DFT results

| formula | space group | system | functional | computed widest gap near the Fermi level [eV] | computed gap between filled and empty levels [eV] | net spin moment of the cell [μB] | largest spin moment on one atom [μB] |
|---|---|---|---|---|---|---|---|
| monoclinic rubidium calcium bromide Rb2CaBr4 | C2/m | sulfur dopant on a bromine site (next to 2 Ca), 1 in every 20 substituted | r2SCANh | 2.895 | 2.342 | 1 | 0.521 |